{"compound": "oxygen vacancy in amorphous gallium–zinc oxide (Ga:Zn atomic ratio 1:2)", "system": "sample #1, 156 atoms", "method": "r2SCAN + transition-state theory", "remark": "a learned potential made the glass; not checked against measurements", "log10 of the defect's diffusivity in cm²/s (charge +2, at 100 °C)": -19.7, "log10 of the defect's diffusivity in cm²/s (charge +2, at 200 °C)": -16.0, "log10 of the defect's diffusivity in cm²/s (charge +2, at 300 °C)": -13.6, "log10 of the defect's diffusivity in cm²/s (charge +2, at 400 °C)": -11.9}
{"compound": "interstitial H in a-InGaZnO₄ at a reduced density of 5.24 g/cm³", "system": "sample #4, 168 atoms", "method": "DD-PBE0 + transition-state theory with r2SCAN prefactors", "remark": "a learned potential made the glass; the activation energy is too high, to judge by measurements; the highest saddle's energy is only estimated", "log10 of the defect's diffusivity in cm²/s (at 100 °C, Fermi level at the conduction band minimum, with trapping at charge -1)": -24.7, "log10 of the defect's diffusivity in cm²/s (at 200 °C, Fermi level at the conduction band minimum, with trapping at charge -1)": -20.1, "log10 of the defect's diffusivity in cm²/s (at 300 °C, Fermi level at the conduction band minimum, with trapping at charge -1)": -17.0, "log10 of the defect's diffusivity in cm²/s (at 400 °C, Fermi level at the conduction band minimum, with trapping at charge -1)": -14.8}
{"compound": "interstitial H in amorphous Ga-Zn oxide (Ga:Zn = 2:1)", "system": "168-atom sample no. 6", "method": "HSE06 + transition-state theory with r2SCAN prefactors", "remark": "a learned potential made the glass; the activation energy is too high, to judge by measurements", "log10 of the defect's diffusivity in cm²/s (charge +1, at 100 °C)": -18.7, "log10 of the defect's diffusivity in cm²/s (charge +1, at 200 °C)": -15.0, "log10 of the defect's diffusivity in cm²/s (charge +1, at 300 °C)": -12.6, "log10 of the defect's diffusivity in cm²/s (charge +1, at 400 °C)": -10.9}
{"compound": "O-vacancy defect in a-In-Ga-Zn-O of metal composition In:Ga:Zn = 1:3:2 (atomic)", "system": "sample #7, 168 atoms", "method": "HSE06 (relaxed in HSE06) + transition-state theory with r2SCAN prefactors", "remark": "a learned potential made the glass; not checked against measurements; the highest saddle's energy is only estimated", "log10 of the defect's diffusivity in cm²/s (charge +2, at 100 °C)": -19.2, "log10 of the defect's diffusivity in cm²/s (charge +2, at 200 °C)": -15.4, "log10 of the defect's diffusivity in cm²/s (charge +2, at 300 °C)": -13.0, "log10 of the defect's diffusivity in cm²/s (charge +2, at 400 °C)": -11.2}
{"compound": "H_i defect in amorphous Ga-Zn oxide, cation ratio Ga:Zn = 1:1", "system": "sample #3, 162 atoms", "method": "DD-PBE0 + transition-state theory with r2SCAN prefactors", "remark": "a learned potential made the glass; the activation energy is too high, to judge by measurements; the highest saddle's energy is only estimated", "log10 of the defect's diffusivity in cm²/s (charge +1, at 100 °C)": -18.7, "log10 of the defect's diffusivity in cm²/s (charge +1, at 200 °C)": -14.8, "log10 of the defect's diffusivity in cm²/s (charge +1, at 300 °C)": -12.3, "log10 of the defect's diffusivity in cm²/s (charge +1, at 400 °C)": -10.5}
{"compound": "an O vacancy in amorphous In-Ga-Zn oxide (In:Ga:Zn = 2:3:1)", "system": "174-atom sample no. 7", "method": "HSE06 (relaxed in HSE06) + transition-state theory with r2SCAN prefactors", "remark": "a learned potential made the glass; not checked against measurements; a lower path may be missing", "log10 of the defect's diffusivity in cm²/s (at 100 °C, Fermi level at the conduction band minimum, with trapping at charge 0)": -24.0, "log10 of the defect's diffusivity in cm²/s (at 200 °C, Fermi level at the conduction band minimum, with trapping at charge 0)": -19.0, "log10 of the defect's diffusivity in cm²/s (at 300 °C, Fermi level at the conduction band minimum, with trapping at charge 0)": -15.8, "log10 of the defect's diffusivity in cm²/s (at 400 °C, Fermi level at the conduction band minimum, with trapping at charge 0)": -13.5}
{"compound": "H interstitial in 1:3:6 (In:Ga:Zn) amorphous In-Ga-Zn oxide", "system": "sample #2, 154 atoms", "method": "HSE06 + transition-state theory with r2SCAN prefactors", "remark": "a learned potential made the glass; the activation energy is too high, to judge by measurements", "log10 of the defect's diffusivity in cm²/s (at 100 °C, Fermi level at the conduction band minimum, with trapping at charge -1)": -18.1, "log10 of the defect's diffusivity in cm²/s (at 200 °C, Fermi level at the conduction band minimum, with trapping at charge -1)": -14.4, "log10 of the defect's diffusivity in cm²/s (at 300 °C, Fermi level at the conduction band minimum, with trapping at charge -1)": -12.0, "log10 of the defect's diffusivity in cm²/s (at 400 °C, Fermi level at the conduction band minimum, with trapping at charge -1)": -10.3}
{"compound": "O-vacancy defect in a-In-Ga-Zn-O of metal composition In:Ga:Zn = 5:1:6 (atomic)", "system": "sample #6, 162 atoms", "method": "r2SCAN + transition-state theory", "remark": "a learned potential made the glass; not checked against measurements", "log10 of the defect's diffusivity in cm²/s (charge +2, at 100 °C)": -13.4, "log10 of the defect's diffusivity in cm²/s (charge +2, at 200 °C)": -10.9, "log10 of the defect's diffusivity in cm²/s (charge +2, at 300 °C)": -9.3, "log10 of the defect's diffusivity in cm²/s (charge +2, at 400 °C)": -8.3}
{"compound": "O-vacancy defect in a-In-Ga-Zn-O of metal composition In:Ga:Zn = 2:1:3 (atomic)", "system": "sample #7, 162 atoms", "method": "HSE06 (relaxed in HSE06) + transition-state theory with r2SCAN prefactors", "remark": "a learned potential made the glass; not checked against measurements", "log10 of the defect's diffusivity in cm²/s (at 100 °C, Fermi level at the conduction band minimum, with trapping at charge 0)": -20.0, "log10 of the defect's diffusivity in cm²/s (at 200 °C, Fermi level at the conduction band minimum, with trapping at charge 0)": -16.0, "log10 of the defect's diffusivity in cm²/s (at 300 °C, Fermi level at the conduction band minimum, with trapping at charge 0)": -13.4, "log10 of the defect's diffusivity in cm²/s (at 400 °C, Fermi level at the conduction band minimum, with trapping at charge 0)": -11.6}
{"compound": "H_i defect in amorphous In-Ga oxide, cation ratio In:Ga = 1:2", "system": "sample #5, 180 atoms", "method": "HISS + transition-state theory with r2SCAN prefactors", "remark": "a learned potential made the glass; the activation energy is too high, to judge by measurements", "log10 of the defect's diffusivity in cm²/s (charge +1, at 100 °C)": -19.6, "log10 of the defect's diffusivity in cm²/s (charge +1, at 200 °C)": -15.7, "log10 of the defect's diffusivity in cm²/s (charge +1, at 300 °C)": -13.2, "log10 of the defect's diffusivity in cm²/s (charge +1, at 400 °C)": -11.3}
{"compound": "H interstitial in 3:1:2 (In:Ga:Zn) amorphous In-Ga-Zn oxide", "system": "average of all samples", "method": "HSE06 (relaxed in HSE06) + transition-state theory with r2SCAN prefactors", "remark": "a learned potential made the glass; the activation energy is too high, to judge by measurements", "log10 of the defect's diffusivity in cm²/s (at 100 °C, Fermi level at the conduction band minimum, with trapping at charge -1)": -18.0, "log10 of the defect's diffusivity in cm²/s (at 200 °C, Fermi level at the conduction band minimum, with trapping at charge -1)": -14.5, "log10 of the defect's diffusivity in cm²/s (at 300 °C, Fermi level at the conduction band minimum, with trapping at charge -1)": -12.2, "log10 of the defect's diffusivity in cm²/s (at 400 °C, Fermi level at the conduction band minimum, with trapping at charge -1)": -10.6}
{"compound": "oxygen vacancy in amorphous gallium–zinc oxide (Ga:Zn atomic ratio 1:5)", "system": "sample #7, 150 atoms", "method": "r2SCAN + transition-state theory", "remark": "a learned potential made the glass; not checked against measurements; corrected for the glass's own relaxation", "log10 of the defect's diffusivity in cm²/s (charge +2, at 100 °C)": -19.3, "log10 of the defect's diffusivity in cm²/s (charge +2, at 200 °C)": -15.6, "log10 of the defect's diffusivity in cm²/s (charge +2, at 300 °C)": -13.1, "log10 of the defect's diffusivity in cm²/s (charge +2, at 400 °C)": -11.3}